Computed values

In the lab, YCo3 (R-3m) shows a saturation moment per atom of 0.38 μB (crystalline, average Co moment). Within vdW-DF-cx, YCo3 (R-3m) is found to have a net spin moment of 0.81 μB/atom.